Calculated properties

## aminated monoclinic HfO2(001), with 3.8 bridging NH2 and 3.8 bridging OH per nm², N atom (in C8H25N4Sn; bonded to 2 C and Sn, and to Hf of the surface) of reacted Sn(NMe2)4 (turned into C8H25N4Sn (with H from the slab, on Hf and N)), coverage 0.95 per nm²
r²SCAN+rVV10 results
remark: the surface is metastable, as it has a lower form; other products may be lower
bond length N-C: 1.47 Å
bond length N-Sn: 2.13 Å
bond length N-Hf (to the surface): 2.80 Å
height above the adsorbate-free surface's top heavy atom: 1.3 Å

## Ga vacancy with added 2 H near the interface of pseudomorphic Al0.25Ga0.75N on GaN(0001), 4.2 Å into the Al0.25Ga0.75N from interface 1, the Ga face, (0001), of GaN against Al0.25Ga0.75N
HSE06 hybrid DFT results
remark: one site in one model; the defect moves or rebonds away from this site; a broken-symmetry spin state; not checked against measurements
binding energy (positive if bound) relative to 2 free H atoms (Fermi level at the VBM of GaN): 7.66 eV

## amorphous indium zinc oxide with an atomic In:Zn ratio of 2:1, O atom (bonded to 3 In and 1 Zn; 3.28 Å from the defect) at interstitial H (charge +1; as a hydroxyl; nearest metals Zn at 2.4 Å, In at 2.6 Å, In at 2.7 Å, In at 2.7 Å and Zn at 3.0 Å)
r2SCAN meta-GGA results
remark: not checked against measurements; a learned potential made the glass; includes a lasting rearrangement of the glass; without the cell's charged background, about 0.2 eV higher per unit of positive charge; with the core hole its sign may differ
initial-state O 1s binding-energy shift (relative to its element's mean in the defect-free film): -0.15 eV
initial-state O 1s binding-energy shift (relative to the same atom without the defect): -0.24 eV

## freestanding (010)-oriented ZrO₂ thin film 6 cation layers thick, cut from the ferroelectric orthorhombic Pca2_1 phase, c as polar axis, peroxo groups on both surfaces from 1 additional O per 27 Å² on each
HSE06 on r²SCAN+rVV10 geometries results
remark: not checked against measurements; the bare film is only metastable
energy change from the bare film (per O added as a peroxide, taking up O2, negative if favorable): 0.256 eV
change in ionisation energy from the bare film (from the bulk band edge, mean of both faces): 0.04 eV

## platinum (Fm3̄m, #225), Fe impurity on the (111) surface, Fe dopant occupying a surface Pt lattice site in the middle of the terrace, one dopant per 8.3 Å step length, non-reconstructed (332) vicinal slab, 12.8 Å terraces, close-packed B-step with a triangular microfacet
GGA-PBEsol results
remark: converged only to about 0.04 eV
change in the work function from the clean surface's: -0.04 eV

## diffusion of Cl along the Σ9 (114)[11̄0] symmetric tilt grain boundary of fcc Rh
r2SCAN meta-GGA results
remark: this method missed its lab check
segregation energy from its most stable site in bulk Rh (negative if bound): -0.95 eV

## Si(111), with one OH on each top Si atom, ordered monolayer of the aminosilane C8H21NSi (O-H* + R-SiMe2(NMe2) → O-SiMe2R* + HNMe2, R = butyl), 2.23 × 10¹⁴ molecules/cm², 2 per cell
rev-vdW-DF2 results
remark: not checked against measurements
reaction energy per molecule (from the uncoated surface and the gas, negative if favourable): -1.05 eV
reaction energy per area (from the uncoated surface and the gas, negative if favourable): -2.3 eV/nm²

## In at the Σ7 (111) twist grain boundary in fcc Cu, one solute atom per 1.16 nm²
GGA-PBEsol results
remark: the same calculation in r2SCAN missed its lab check
segregation energy from a substitutional site in bulk Cu (negative if bound) (most stable site): -0.27 eV

## α-quartz SiO2 (P3221), Mg on Si's site next to S on O's site, in its lowest form at each charge
DD-r²SCAN results
remark: the supercell may bias an open shell's anisotropy; not checked against measurements
slope of the formation energy with tensile biaxial strain in the (001) plane (charge -1, Fermi level at the valence band top): -141 meV/%
slope of the formation energy with tensile strain under uniaxial stress along [100] (charge -1, Fermi level at the valence band top, minimum over orientations): -108 meV/%
slope of the formation energy with tensile strain under uniaxial stress along [100] (charge -1, Fermi level at the valence band top, maximum over orientations): 15 meV/%

## amorphous indium zinc oxide with an atomic In:Zn ratio of 1:3, O atom (bonded to 1 In and 3 Zn; to 4 Zn without the defect; 2.59 Å from the defect) at two interstitial H from a split H2 (charge 0; as one H on metal and a hydroxyl; the metals nearest to either H are Zn at 1.6 Å, Zn at 1.7 Å, Zn at 2.5 Å, Zn at 2.5 Å and In at 2.7 Å)
r2SCAN meta-GGA results
remark: not checked against measurements; a learned potential made the glass; includes a lasting rearrangement of the glass; with the core hole its sign may differ
initial-state O 1s binding-energy shift (relative to its element's mean in the defect-free film): 0.43 eV
initial-state O 1s binding-energy shift (relative to the same atom without the defect): -0.22 eV

## gallium nitride, Cd–P complex (Cd(Ga)–P(N)), most stable configuration of each charge state
r2SCAN meta-GGA results
remark: the pair may not be bound; not checked against measurements
relaxation volume (charge -1, Fermi level at the valence band top): 22.3 Å³
relaxation volume (charge -1, Fermi level at the conduction band bottom): 16.6 Å³
slope of the formation energy with tensile biaxial strain in the (001) plane (charge -1, Fermi level at the valence band top): -429 meV/%
slope of the formation energy with tensile strain under uniaxial stress along [100] (charge -1, Fermi level at the valence band top): -145 meV/%

## the reaction CH2CCH* + O* → CHCCH* + OH* on Ir(100)
optB88-vdW//rev-vdW-DF2 results
remark: not checked against measurements
reaction energy (each species adsorbed separately): 0.38 eV

## B-for-Si substitution at the coincidence interface of N-terminated wurtzite AlN(0001̄) on tetragonal MoSi₂(110), area per solute 0.71 nm², supercell with 4:9 surface cells, rotation angle 0.1°, in-plane strains in AlN of -2.8% and -3.1%
RPBE results
remark: not checked against measurements; an idealized interface, with no sites tried inside the AlN
segregation energy from a substitutional site in bulk MoSi2 (negative if bound) (most stable site): -0.68 eV

## ZrSe₂ monolayer on a polar CuBiP₂Se₆ monolayer, √3×√3 on 1×1 cells, relative rotation 30°, lattice mismatch taken up by the polar layer, on switching its dipole from away from ZrSe₂ to toward it
r²SCAN+rVV10 results
remark: not checked against measurements
change in energy: -0.61 meV/Å²
change in the electrostatic potential step (vacuum above minus below): 0.569 V
change in the valence band offset (ZrSe2's edge minus the polar layer's): -0.273 eV
change in the conduction band offset (ZrSe2's edge minus the polar layer's): -0.262 eV
change in the mean electrostatic potential at ZrSe2's atoms relative to the polar layer's: 0.281 V

## β-Si₃N₄(0001) with 6.0 NH₂/nm² and 6.0 NH/nm², band of the bend of NH bonded to two Si (mixed with the antisymmetric Si-N stretch of NH bonded to two Si; the 2nd highest in wavenumber of 3 such; one mode per cell) at the reacting site before the step N-HfCl3* + NH3 → N-HfCl2(NH2)* + HCl (earlier: HfCl4 binds at N-H and loses Cl as HCl), supercell cross-section 1.5 nm²
r²SCAN+rVV10 results
remark: such values missed their lab check in r2SCAN+rVV10
harmonic wavenumber: 1170 cm-1
harmonic wavenumber with D in place of H: 1013 cm-1

## gas-phase abstraction Ta((CH3)3CN)(N(CH3)2)3 + CH3 → Ta(CH3C(CH2)(CH3)N)(N(CH3)2)3 + CH4
ωB97X-D3(BJ) results
C-H distance (reacting bond in the first reactant): 1.10 Å
C-H Mayer bond order (reacting bond in the first reactant): 0.96
Hirshfeld charge on the Ta in the first reactant: 0.67 e
Hirshfeld charge on the C at the reaction site in the first reactant: -0.12 e

## amorphous In-Ga-Zn oxide (In:Ga:Zn = 2:3:1), Ga atom (bonded to 4 O; 3.41 Å from the defect) at an O vacancy holding one H (charge +1; as H on metal; the missing O was bonded to 1 In and 2 Ga; nearest metals Ga at 1.8 Å, In at 2.2 Å, Ga at 2.5 Å, Ga at 3.4 Å and Ga at 3.8 Å)
r2SCAN meta-GGA results
remark: such values missed their lab check; a learned potential made the glass
quadrupole coupling C_Q of ⁷¹Ga: 7.6 MHz
field-gradient asymmetry η: 0.62

## MoCp2Cl2 adsorbed on Mo(110) precovered with 9.1 NH per nm², 1.75 nm² cell
RPBE//rev-vdW-DF2 results
remark: the same calculation in rev-vdW-DF2 missed its lab check on clean surfaces; the layer rearranges into a higher form than its reference, and a lower one may exist; an adsorbed state may be short-lived; the layer has a lower arrangement that the search missed
adsorption energy (negative if bound): 0.35 eV

## gaseous POBr3, name: tribromooxophosphorus
binary-encounter-Bethe (BEB) theory on Hartree-Fock orbitals with an ωB97M-V threshold results
remark: not checked against measurements
total electron-impact ionization cross section at 12 eV: 0.249 Å²
total electron-impact ionization cross section at 15 eV: 1.98 Å²

## hydroxylated hexagonal La2O3(0001), with 10.0 OH per nm², surface O atom (bonded to H and La, and to Ta of the adsorbate; donating an H bond to O; 0.3 Å above the adsorbate-free surface's top heavy atom) beside the adsorbed product of the step O-Ta(NMe2)4* + H2O → O-Ta(NMe2)3(OH)* + HNMe2 (earlier: Ta(NMe2)5 binds at O-H and loses NMe2 as HNMe2), coverage 0.83 per nm²
PBEsol ΔSCF on r²SCAN+rVV10 geometries results
remark: its lab check passed, but had no case like this; one of several forms of this termination; the surface is metastable, as it has a lower form; the product may have lower forms; a little less sure, as it converged slowly
core-level O 1s binding energy (from the vacuum level of the adsorbate-free surface, calibrated to one measured line): 534.31 eV

## bare rutile TiO2(110), etch step *TiF + HF(g) → *TiF-F + H (on 1 O) (HF splitting its H-F bond; once the site has reacted with 1 HF), 1.15 nm² cell
r²SCAN+rVV10 results
remark: sensitive to the slab's thickness
length of the new Ti-F bond in the product: 1.85 Å

## pristine Ti(0001), ordered monolayer of the amine C12H27N (R-NH2 → RNH2*, R = dodecyl), 4.49 × 10¹⁴ molecules/cm², 1 per cell
optB88-vdW on rev-vdW-DF2 geometries results
remark: not checked against measurements; r2SCAN+rVV10's magnetism here may be an artefact; noisy by about 0.05 eV
work function of the uncoated surface: 4.58 eV

## Ge(111):Cl with one Cl on every top-layer Ge atom, plus 3.2 adsorbed Cl per nm², 1.25 nm^2 surface supercell
r²SCAN+rVV10 results
remark: a rebuilt layer, which a real surface needn't reach; from a provisional projection
mean ICOHP of the intact back bonds to Ge before the modification (surface Ge bonded to 1 Cl of the added atoms): -5.23 eV
mean ICOHP of the intact back bonds to Ge after the modification (surface Ge bonded to 1 Cl of the added atoms): -5.37 eV

## the gas-phase protolysis MoO2(OH)Cl + H2O → MoO2(OH)2 + HCl
ωB97X-D3(BJ) results
reaction entropy at 298 K and 1 bar: -10.6 J/(mol K)
zero-point contribution to the reaction enthalpy: -7.3 kJ/mol

## OH adsorbed on hydroxylated wurtzite ZnO(0001), with 5.6 bridging OH per nm², coverage 0.92 per nm², intact
RPBE-D3//r²SCAN+rVV10 results
remark: not checked against measurements; a self-trapped state could be lower; the gap nearly closes, so it's sensitive to the cell and method; the slab has an unscreened polarization field; a bond of the surface opens
adsorption energy (negative if bound): -1.77 eV

## the gas-phase protolysis GeH4 + HBr → GeH3Br + H2
PBE0-D3(BJ)//ωB97X-D3(BJ) results
remark: the same calculation in ωB97M-V missed its lab check on activation energies
activation enthalpy at 298 K (from separated reactants, singlet path): 144.7 kJ/mol

## aqueous conversion of [Ce(C7H5O2)(H2O)7]²⁺ (tricapped trigonal prismatic, doublet, ligand bound by 2 carboxyl O) to [Ce(C7H5O2)(H2O)8]²⁺ (tricapped trigonal prismatic, doublet, ligand bound by 1 carboxyl O), balanced by liquid water; ligand, in any protonation state: benzoate
ωB97M-V/SMD//B3LYP-D4 with 12 explicit outer waters and a learned potential's vibrations results
remark: not checked against measurements; unsure by about 10 kJ/mol
standard Gibbs energy change at 25 °C: 21.0 kJ/mol

## amorphous indium gallium oxide with an atomic In:Ga ratio of 3:1, O atom (bonded to 3 In and 1 Ga; 2.78 Å from the defect) at an O vacancy holding one H (charge +1; as H on metal; the missing O was bonded to 3 In; nearest metals In at 2.2 Å, In at 2.5 Å, In at 2.6 Å, In at 2.8 Å and Ga at 3.0 Å)
r2SCAN meta-GGA results
remark: not checked against measurements; a learned potential made the glass; without the cell's charged background, about 0.2 eV higher per unit of positive charge; with the core hole its sign may differ
initial-state O 1s binding-energy shift (relative to its element's mean in the defect-free film): 0.43 eV
initial-state O 1s binding-energy shift (relative to the same atom without the defect): -0.17 eV

## ordered Hf₀.₅Zr₀.₅O₂ (Pc, #7), W–H complex (W(Hf)–Hᵢ), polar orthorhombic phase, Hf and Zr in alternate (001) planes, charge -1, spin 1, about C1 symmetry, nucleus: O with 1 W at 2.10 Å, 1 Hf at 2.14 Å and 1 Zr at 2.14 Å, 2.1 Å from the atom with the most spin
r²SCAN on HSE06 geometries results
remark: in a test radical the isotropic part was over 25% off the all-electron value
isotropic ¹⁷O hyperfine coupling a: -4.18 MHz
axial ¹⁷O hyperfine coupling b (A∥ = a + 2b): -2.82 MHz

## O vacancy with added H and Cl near the interface of SiO2 on Si0.75Ge0.25(001) strained to Si, at a depth of 0.3 Å in the Si₀.₇₅Ge₀.₂₅ from interface 1
r2SCAN meta-GGA results
remark: one site in one model; not checked against measurements
binding energy (positive if bound) relative to a free H atom and a free Cl atom (charge 0 before and after): 5.62 eV
binding energy (positive if bound) relative to a free H atom and a free Cl atom (Fermi level at the VBM of Si0.75Ge0.25): 5.62 eV
binding energy (positive if bound) relative to a free H atom and a free Cl atom (Fermi level at mid-gap of Si0.75Ge0.25): 5.62 eV
binding energy (positive if bound) relative to a free H atom and a free Cl atom (Fermi level at the CBM of Si0.75Ge0.25): 5.62 eV

## one Nb atom on free-standing graphene with a divacancy whose 4 rim atoms are alternately substituted by N and O
rev-vdW-DF2 on r²SCAN+rVV10 geometries results
remark: not checked against measurements; a trap on the path costs more to leave; leaving the opening costs more
barrier to pass through the sheet from where it lands: 0.53 eV

## the reaction AlH(CH3)2I* → AlH(CH3)I* + CH3* on Al/Cu-terminated θ-CuAl2(101)
harmonic transition-state theory on RPBE//rev-vdW-DF2 results
remark: a bond is so stretched that an adsorbate may be little more than its pieces; the surface itself rearranges; the barrier may be far too high, as the path may not begin at the reactant's lowest pose
log10 of the forward rate constant in s⁻¹ (200 °C): 2.0
log10 of the forward rate constant in s⁻¹ (300 °C): 3.7
log10 of the forward rate constant in s⁻¹ (400 °C): 5.0